DFT results

Ru2GaAs (P2_1) | r²SCAN+rVV10 | volume per atom 14.3 Å3/atom